DFT results

According to DFT-HSE06, near-interfacial Si-site C in the SiO₂/4H-SiC(11̄00) system (0.3 Å into the amorphous SiO2 from interface 1, at a site bonded to 1 C + 3 O) (remark: one site in one model; a metastable level; includes a wider rearrangement of the stack; involves a charge that breaks a bond of the interface's own; this method missed its lab check) has a (-1/-2) charge transition level above the VBM of 4H-SiC of 1.84 eV, a -1/-2 defect level measured down from the conduction-band bottom of 4H-SiC of 1.30 eV, a (-1/-2) charge transition level above the a-SiO₂ VBM of 4.00 eV and a (-1/-2) charge transition level below the CBM of amorphous SiO₂ of 3.48 eV.